compound & symmetry & case & theory & remark & result \\
\hline
gas-phase dissociative electron attachment e⁻ + Si(OH)(OEt)3 → Si(OEt)3⁻ + OH & - & - & PBE0-D3(BJ)//ωB97X-D3(BJ) & not checked against measurements & thermodynamic threshold energy at 0 K 4.30 eV \\
amorphous SiO2 with 4.1 OH per nm² & - & reaction O-H* + Ru(PhEt)(Et-chd) → O-Ru(PhEt)(Et-chd·H)* (Ru(PhEt)(Et-chd) = (1-ethyl-1,4-cyclohexadiene)(ethylbenzene)ruthenium) at a full inhibitor layer of acetic acid (bound by AcOH + OH* → C2H3O2* + H2O; 3.4 per nm²), 1.45 nm² cell, gas at 10 Pa & transition-state theory on optB88-vdW//r2SCAN+rVV10 & not checked against measurements; a spectator ligand has slipped on or left its metal; an unconfirmed saddle; one patch of a glass that a learned potential made; the slab has a lower form; with estimated vibrations & lg(k/s⁻¹) for the reaction starting from the adsorbed state, 250 °C -13.4 \\
amorphous InGaZnO_x (In/Ga/Zn molar ratio 2/1/1) & - & In atom (bonded to 4 O; to 5 O without the defect; 2.22 Å from the defect) at an O vacancy (charge 0; the missing O was bonded to 3 In and 1 Zn; nearest metals Zn at 1.7 Å, In at 1.8 Å, In at 2.2 Å, In at 2.6 Å and Zn at 3.5 Å) & LAK on r2SCAN geometries & such values missed their lab check, which had only other elements; a learned potential made the glass & ¹¹⁵In nuclear quadrupole coupling constant (C_Q) -245 MHz \\
low-density amorphous InGaZnO4 (5.24 g/cm³) & - & O atom (bonded to 3 In and 1 Ga; 2.85 Å from the defect) at an O vacancy holding two H (charge 0; as two H on metals; the missing O was bonded to 2 Ga and 1 Zn; nearest metals Ga at 1.9 Å, Zn at 2.1 Å, Ga at 2.2 Å, In at 3.4 Å and Ga at 3.7 Å) & r2SCAN meta-GGA & not checked against measurements; a learned potential made the glass; with the core hole its sign may differ & initial-state O 1s core-level binding energy shift relative to the O average in the defect-free film 0.32 eV; initial-state O 1s core-level binding energy shift relative to the same atom in the defect-free structure -0.03 eV \\
SiI3N(C(CH3)(NCH3))(CH3)* → Me-amd* + SiI3* on Si-terminated IrSi(011) (b < a < c) & - & Me-amd: N,N'-dimethylacetamidinate & RPBE//rev-vdW-DF2 & the path may rise further; a lower path, on which other bonds change too, may exist; only an estimate, as no saddle converged; further bonds break past the saddle & Ea,app (from the gas-phase reactant) 1.27 eV \\
gas-phase ligand exchange Rh(CH2CHCHCH2)Cp + Al(CH3)3 → Rh(CH2CHCHCH2)(CH3) + Al(CH3)2Cp & - & - & r2SCAN-D4//ωB97X-D3(BJ) & not checked against measurements & 298 K reaction enthalpy 182.8 kJ mol⁻¹ \\
anatase titanium dioxide & I41/amd & Cr substituting for Ti, lowest formation energy configuration for each q & DD-r2SCAN & the supercell may bias an open shell's anisotropy; not checked against measurements & formation energy shift per percent of tensile biaxial (001) strain, q = +1, at EF = EV 57 meV/%; lowest slope of formation energy vs. tensile strain among defect orientations, uniaxial stress along [100], charge +1, Fermi level at the valence band maximum -3 meV/%; max. dE_f/dε over orientations (uniaxial stress ∥ [100], tensile ε > 0, q = +1, EF = E_VBM) 49 meV/% \\
alpha-alumina & - & Gd substituting for Al, charge q = 0, n_def = 1×10²⁰ cm⁻³ & PBEsol (partly with r2SCAN force constants) + T-matrix and Boltzmann transport & the same calculation in r2SCAN missed its lab check & average defect scattering rate of 2 THz phonons from the force-constant difference alone 0.87 ns⁻¹; average defect scattering rate of 3 THz phonons from the force-constant difference alone 5.4 ns⁻¹; average defect scattering rate of 4 THz phonons from the force-constant difference alone 26 ns⁻¹; average defect scattering rate of 6 THz phonons from the force-constant difference alone 180 ns⁻¹; average defect scattering rate of 8 THz phonons from the force-constant difference alone 160 ns⁻¹; average defect scattering rate of 12 THz phonons from the force-constant difference alone 160 ns⁻¹ \\
bare Ru(0001) surface & - & reaction HfI4 → HfI3* + I* at a full inhibitor layer of pyridine (bound by pyridine → pyridine*; 2.5 per nm²), surface cell area 1.57 nm², p = 10 Pa & transition-state theory on optB88-vdW//r2SCAN+rVV10 & not checked against measurements; from a constrained structure, not a true saddle; the inhibitors move aside, over an unknown barrier; the product can fall back, so it assumes a further step that takes 1 s; with estimated vibrations & log10 of the site-normalized net reaction rate in s⁻¹ at 150 °C, with competing channels neglected 4.0; log10 of the site-normalized net reaction rate in s⁻¹ at 250 °C, with competing channels neglected 1.7; log10 of the site-normalized net reaction rate in s⁻¹ at 350 °C, with competing channels neglected -0.8 \\
amorphous In2O3 (a-In2O3) & - & O atom (bonded to 4 In at 2.10 to 2.22 Å), defect-free quenched configuration #2 & r2SCAN with semicore states & such values missed their lab check; a learned potential made the glass & electric quadrupole coupling constant C_Q of the O-17 nucleus -0.89 MHz \\
O vacancy near the interface of orthorhombic Hf0.5Zr0.5O2(100) on amorphous SiO2 & - & within a-SiO2, 4.6 Å beyond interface 2, first shell of 2 Si & TASK & one site in one model; not converged with the cell's size; the same calculation in HSE06 missed its lab check & effective U for charge state +1 -3.68 eV \\
pristine NiAl(110) & - & intact adsorbed CF3COOH, θ = 1.08 nm⁻² & r2SCAN on r2SCAN+rVV10 geometries & - & Φ (with adsorbate) 4.99 eV \\